Calculated properties

The (110) face of MgAu2 (space group No. 139) was studied in r2SCAN meta-GGA, where its work function Φ equals 4.4 eV.